Calculated properties

crystal	symmetry	system	theory	remark	substitutional energy [eV]
Zr₂SnS₆	P3̄m1, no. 164	Se_S (site 3 of 3), 1-in-24 replacement	LDA	doubtful: it includes the strain energy of another functional's geometry	0.71
PbSnRu₂O₆	R3, no. 146	vanadium substituting for Ru (site 1 of 2), 1-in-6 replacement	r2SCAN	-	-4.53
La2Rh5B4	Fmmm	Pt substituting for Rh (site 1 of 3), 1 in 15	r2SCAN+rVV10	-	0.17
Cu3AsS4	I-42m	Bi substituting for S, 1 in 16	r2SCAN	-	1.74
Bi₂Sb₄Te₉	P3m1, no. 156	Pb_Sb (site 2 of 4), 1-in-12 replacement	r2SCAN	doubtful: it includes the strain energy of another functional's geometry	-0.36
LaYNi₄Ga₂	P6̄m2, no. 187	Co_Ni (next to 3 Ga, 1 La, 3 Ni and 3 Y), 1-in-16 replacement	HSE06	-	1.23
rock-salt barium polonide	-	Sr_Ba, 1-in-16 replacement	r2SCAN+D3(BJ)-ATM	-	0.28
Ti₂GeO₆	C2/c, no. 15	Ga_Ge, 1-in-4 replacement	PBEsol	-	2.13
monoclinic indium digermanate	-	P_In, 1-in-6 replacement	PBEsol	-	2.08
CuCoSnS₄	Imma, no. 74	Al_Co, 1-in-4 replacement	r2SCAN+rVV10	doubtful: it includes the strain energy of another functional's geometry	-1.97
Hf₂Pd₉Sn	P4/mmm, no. 123	Zr_Hf, 1-in-4 replacement	PET-OMat-S (machine-learned potential)	-	0.23
Sr₂AuIn₆	P3̄m1, no. 164	Sn_In, 1-in-36 replacement	r2SCAN+rVV10	doubtful: the k-mesh, or the interpolation on it, may be too coarse	-0.13
monoclinic arsenic(III) telluride	-	Pt_As (6-fold site), 1-in-12 replacement	LAK	doubtful: it includes the strain energy of another functional's geometry	-0.66
magnesium disulfate	P1̄, no. 2	Te_S (4-fold site), 1-in-8 replacement	HSE06	-	3.53
Ti6Pt7Al16	Fm-3m	Nb substituting for Ti, 1 in 6	r2SCAN+SOC	doubtful: it includes the strain energy of another functional's geometry	0.37
GaAl₂P₃	Pm, no. 6	Se_P (site 4 of 6), 1-in-12 replacement	r2SCAN+D3(BJ)	-	0.77
YRh₇	Fm3̄m, no. 225	Pd_Rh (next to 12 Rh), 1-in-28 replacement	r2SCAN	-	0.29
In₃Ga₂AlSb₆	Pm, no. 6	As_Sb (next to 1 Ga and 3 In), 1-in-12 replacement	r2SCAN	-	-0.29
ilmenite-type zinc metatitanate	-	Cd_Zn, 1-in-8 replacement	LDA	doubtful: it includes the strain energy of another functional's geometry	1.14
silver bismuth ditelluride	R3̄m, no. 166	I_Te, 1-in-14 replacement	SevenNet-0 (machine-learned potential)	-	-0.29
magnesium fluorotitanate	R3̄, no. 148	Sb_Ti, 1-in-4 replacement	r2SCAN	doubtful	7.32
V4CrMn3	P4/mmm	W substituting for Cr, 1 in 4	r2SCAN+rVV10	-	0.34
Pt2PdAl	P4/mbm	Hg substituting for Al, 1 in 8	PBEsol	-	2.85
Sc4ZrN4	I4/m	Bi substituting for Sc, 1 in 16	HSE06	-	6.94
In₂Ga₄P₅As	R3, no. 146	Ge_P (next to 4 Ga), 1-in-10 replacement	PBEsol	-	1.19
MgLaCuGa	F-43m	Pb substituting for Mg, 1 in 8	GAM	doubtful: it includes the strain energy of another functional's geometry	0.28
YZrBi	I4/mmm	Pb substituting for Bi, 1 in 10	vdW-DF3-opt2	doubtful: it includes the strain energy of another functional's geometry	0.54
Sc7Te	Cmcm	I substituting for Te, 1 in 4	r2SCAN	-	1.11
Sc6WSb2	P31m	Y substituting for Sc (11-fold site), 1 in 18	HSE06	doubtful: it includes the strain energy of another functional's geometry	-0.25
Fe₃Al₂Ge	P6₃/mmc, no. 194	Ru_Fe, 1-in-18 replacement	r2SCAN+rVV10	doubtful: it includes the strain energy of another functional's geometry	-0.27
In4AlAs5	I-4	Ga substituting for In, 1 in 16	vdW-DF-cx	doubtful: it includes the strain energy of another functional's geometry	-0.16
La₃Pd₄Ge₄	C2/m, no. 12	Ga_Ge (5-fold site), 1-in-12 replacement	PET-MAD-S 1.6 (machine-learned potential)	-	0.12